compound  symmetry  method  result
Ta10Ga6N  No. 162  r2SCAN  calculated band gap with SOC 0.00 eV
CsPO3  Pnma  HSE06  calculated band-gap energy 6.65 eV
CrTe5  P2/m  r2SCAN+rVV10  first-neighbor distance r(Cr–Te) 2.71 angstrom; dNN(Te–Te) 3.00 angstrom
Co3B7O13Cl  R3c  r2SCAN+U  E_form -2.33 eV/atom
GaAsS4  P21/c  r2SCAN  r2SCAN band gap without spin-orbit coupling 2.00 eV
IrGaB  No. 63  r2SCAN  average imaginary part of the interband relative permittivity (800–2500 nm) 17
Ca2Au5Ga2  P4/mmm  r2SCAN  plasma energy ħω_p 6.00 eV; rms electron group velocity at EF 9.22 ×10⁵ m/s; ρ0 × λ 13.3 ×10⁻¹⁶ Ω m²; lowest plasma frequency ωp 4.66 eV; Drude plasma energy (maximum over directions) 6.57 eV; ρ × λ (best axis) 11.2 ×10⁻¹⁶ Ω m²
Mg3Mn4S8  No. 12  r2SCAN  DOS at the Fermi level 0.17 per eV per atom
ZnNiCoO(PO4)2  No. 62  r2SCAN+U shifted to the HSE06 gap  calculated blueshift of the absorption onset from the bandgap 0.35 eV; direct-transition absorption onset at α = 10 × 10⁴ cm⁻¹ 2.14 eV; optical absorption coefficient for vertical transitions at a wavelength of 589 nm 6.3 per μm; η_max of an ideal 0.5 μm thick solar cell (direct transitions only) 21.2 %
SrCoN  No. 131  r2SCAN  average Bader volume of Sr 17.5 Å^3; average Bader volume of Co 18.9 Å^3; average Bader volume of N 14.3 Å^3
NiCoV4O12  No. 1  r2SCAN+U  effective mass of electrons at an angle of 15° to the crystallographic a axis 4.2 m₀; electron effective mass m* along a direction tilted 22° from the reciprocal axis b* 14 m₀; electron effective mass in a direction tilted 19 degrees from the perpendicular to the ab plane 14 m₀
RbCoTiS3  No. 11  r2SCAN  EFG Vzz (Rb) -5.29 ×10²¹ V/m²; Rb quadrupolar asymmetry parameter ηQ 0.69; abs(CQ) for Rb 17.1 MHz; highest ν_NQR(Rb) 9.18 MHz; EFG Vzz (Co) 2.25 ×10²¹ V/m²; Co quadrupolar asymmetry parameter ηQ 0.72
YPd3In2  No. 164  r2SCAN  In 5p orbital occupancy per atom 2.2; In 5p-band center vs. EF (occupied states) -3.16 eV
Zn2InTaN4  No. 31  r2SCAN+SOC  spin-orbit-induced spin splitting in the valence band 0.00 meV; conduction band spin-splitting energy 0.00 meV
K3PaO4  No. 13  r2SCAN  hole effective mass mh* at 7° to the [101] axis 5.6 m₀; m*h,b 10 m₀; hole effective mass mh* at 4° to the [10−1] axis 16 m₀
NaHS4  P-1  r2SCAN+rVV10 shifted to the HSE06 gap  real part of the refractive index at 589 nm with the electric field 34° off the b axis 2.02; refractive index at 589 nm in a direction 38° from the a axis 2.59; refractive index at 589 nm at 43° to the c axis 3.96